DFT results

PBEsol predicts that PdTe₅ (100) [P2/m, monoclinic] (15.3 Å film) has a surface energy of 0.4 J m⁻². r2SCAN gives YZn₂Ge₂ (001) [Cmcm, orthorhombic] (6.0 Å film) a surface energy of 1.2 J m⁻². PBEsol gives PbSnTe₂ (11-20) [R3m, rhombohedral] (6.6 Å film) a surface energy of 0.3 J m⁻². sX-LDA gives the (110) surface of TlCl [Fm-3m] (11.2 Å film) (remark: doubtful: it includes the strain energy of another functional's geometry) a surface energy of 0.2 J m⁻². r2SCAN predicts that Cs₂TlCl₅ (100) [I4mm, tetragonal] (15.4 Å film) has a surface energy of 0.1 J m⁻². vdW-DF3-opt2 predicts that WTi₃Mo₂C₆ (100) [C2/m, monoclinic] (9.2 Å film) (remark: doubtful: it includes the strain energy of another functional's geometry) has a surface energy of 3.4 J m⁻². r2SCAN+rVV10 predicts that Ta₂CN (110) [Cmc2₁, orthorhombic] (12.4 Å film) has a surface energy of 3.3 J m⁻². WC predicts that the (110) surface of NbWMo [C2/m] (7.8 Å film) (remark: doubtful: it includes the strain energy of another functional's geometry) has a surface energy of 3.4 J m⁻². HISS predicts that the (100) surface of MoSi2-type Au2Al [I4/mmm] (8.3 Å film) (remark: doubtful: it includes the strain energy of another functional's geometry) has a surface energy of 1.3 J m⁻². HSE06 predicts that La₄SnSe₃ (100) [I4/mmm, tetragonal] (12.3 Å film) (remark: doubtful: it includes the strain energy of another functional's geometry) has a surface energy of 0.5 J m⁻². PBEsol+U gives the (100) surface of Cs3VO2S2 [Imm2] (13.0 Å film) (remark: doubtful: it includes the strain energy of another functional's geometry) a surface energy of 0.0 J m⁻². HSE06 gives Sc₂GeTe₄ (001) [P-1, triclinic] (6.4 Å film) (remark: doubtful: it includes the strain energy of another functional's geometry) a surface energy of 0.6 J m⁻².